Formula, Symmetry, Case, Functional, Result
corundum-type divanadium trioxide, -, "manganese-for-vanadium substitution, Mn doping level: 6.25%", r2SCAN, lattice constant a 4.986 Å; lattice constant c 13.96 Å; mean distance from the doped site to its 6 nearest neighbours 2.108 Å; change in volume per atom 0.136 %
Hf2NiAl3, P63/mmc, -, r2SCAN, lattice constant a 5.221 Å; lattice constant c 8.164 Å
C11b Cr2Al, -, "rhodium-for-chromium substitution, on 1 of 18 sublattice sites", r2SCAN, lattice constant a 2.921 Å; lattice constant c 8.722 Å; mean distance from the doped site to its 4 nearest neighbours 2.516 Å; change in volume per atom 0.481 %
NbRuCoNi, Pmmm, -, PBEsol, lattice constant a 3.656 Å; lattice constant b 3.713 Å; lattice constant c 3.724 Å
CrCuAl2, P4/mmm, "vanadium-for-chromium substitution, on 1 of 8 sublattice sites", PBEsol, lattice constant a 3.908 Å; lattice constant c 3.373 Å; mean distance from the doped site to its 12 nearest neighbours 2.659 Å; change in volume per atom 0.544 %
Nb3Mo3SnGe, R3, "indium-for-tin substitution, on 1 of 4 sublattice sites", r2SCAN, lattice constant a 7.229 Å; lattice constant c 8.876 Å; mean distance from the doped site to its 12 nearest neighbours 2.871 Å; change in volume per atom 0.072 %
Zr2TaGe6, C222, -, r2SCAN, lattice constant a 5.069 Å; lattice constant b 8.818 Å; lattice constant c 6.970 Å; density 8.519 g/cm³; mean distance to the nearest neighbour 2.717 Å; shortest distance between two atoms 2.706 Å
Fe7Ni2, P-3m1, "aluminum-for-nickel substitution, on 1 of 8 sublattice sites", PBEsol, lattice constant a 3.986 Å; lattice constant c 7.288 Å; mean distance from the doped site to its 8 nearest neighbours 2.476 Å; change in volume per atom 0.197 %
In3AlSb4, I-42m, -, r2SCAN, lattice constant a 6.463 Å; lattice constant c 12.88 Å
Pt7ZnSi2, I4/mmm, -, r2SCAN, lattice constant a 3.959 Å; lattice constant c 19.41 Å; density 16.23 g/cm³; mean distance to the nearest neighbour 2.506 Å; shortest distance between two atoms 2.420 Å
D024 TiPd3, P63/mmc, "Nb substituting for Ti (site 1 of 2), 1 in 12", r2SCAN, lattice constant a 5.508 Å; lattice constant c 9.014 Å; mean distance from the doped site to its 12 nearest neighbours 2.760 Å; change in volume per atom 0.333 %
HgZn2S3, Cm, "arsenic-for-sulfur substitution (next to 2 Hg and 2 Zn), on 1 of 15 sublattice sites", r2SCAN, lattice constant a 6.854 Å; lattice constant b 11.88 Å; lattice constant c 3.858 Å; mean distance from the doped site to its 4 nearest neighbours 2.486 Å; change in volume per atom 0.744 %
Cs2KNiF6, Fm-3m, "Rb substituting for Cs, 1 in 8", r2SCAN, lattice constant a 8.941 Å; mean distance from the doped site to its 12 nearest neighbours 3.142 Å; change in volume per atom 0.925 %
YSc2InN4, C2/m, "titanium-for-yttrium substitution, on 1 of 4 sublattice sites", r2SCAN, lattice constant a 10.30 Å; lattice constant b 4.604 Å; lattice constant c 9.188 Å; mean distance from the doped site to its 6 nearest neighbours 2.184 Å; change in volume per atom -2.957 %
YRuSi, P4/nmm, -, r2SCAN, lattice constant a 4.206 Å; lattice constant c 6.505 Å; density 6.293 g/cm³; mean distance to the nearest neighbour 2.603 Å; shortest distance between two atoms 2.428 Å
ScTi2InC, P2/m, "zirconium-for-scandium substitution, on 1 of 6 sublattice sites", r2SCAN, lattice constant a 4.263 Å; lattice constant b 4.263 Å; lattice constant c 4.482 Å; mean distance from the doped site to its 2 nearest neighbours 2.280 Å; change in volume per atom 0.274 %